First-principles data

According to HSE06 hybrid DFT, a H interstitial paired with a Hf-on-Si substitution in α-quartz O2Si (space group P3221) (charge 0, spin 1/2, about C1 symmetry, nucleus: Hf with 4 O at 1.91 to 1.93 Å and 1 H at 2.34 Å, part of the defect, 2.34 Å from the atom with the most spin) (remark: this charge is never the stable one) has a ∫(ρ↑ − ρ↓) dV over the atom's Voronoi cell of 0.009 electrons, an integrated p spin density inside the atomic PAW sphere of 0.002 electrons and an atomic d spin population ρ_d (PAW sphere) of 0.002 electrons.